{"formula": "Sr5BaS3I6", "sg": "Cm, monoclinic", "xc": "HSE06+D3", "V/N [Å3/atom]": 38.6}
{"formula": "Li3NaFr2P2", "sg": "Pm, monoclinic", "xc": "DFT-r2SCAN", "V/N [Å3/atom]": 27.6}